Simulation summary

According to r2SCAN+rVV10, CsK2Au3Bi2 [R-3m] has a calculated smallest valence-to-conduction band separation at the same k-point of 1.13 eV.